When a Si vacancy near the interface of SiO2 on the (11-20) face of 4H-SiC (6.8 Å inside the 4H-SiC as measured from interface 1, site with 4 bonds to C) is calculated with HISS (remark: one site in one model; one charge is only metastable; the same calculation in HSE06 missed its lab check), the E(-3/-4) − EV in terms of the 4H-SiC valence band edge is 3.83 eV.